crystal; space group; method; magnetization M [μB per atom]
MnO6RuSn; P4_2nm; r2SCAN+U; 0.11